Calculated properties

With a mean-field microkinetic model on rev-vdW-DF2 (worse than guessing on published processes), we obtain for Pt thermal ALD on Pt(111) with Pt(CH$_{3}$)$_{2}$(CO)$_{2}$ as the precursor and O$_{2}$ as the co-reactant (doses: 10 Pa for 2 s then 100 Pa for 10 s, with 5 s purges) (remark: this model missed its lab check; the model has no sink for the precursor's carbon, so any that stays limits growth; saturation is unsure, as dense layers rebuild the surface; self-limited growth) a net Pt atom uptake per ALD cycle at 300 °C of 6.0 atoms/nm² and a net Pt atom uptake per ALD cycle at 400 °C of 5.1 atoms/nm².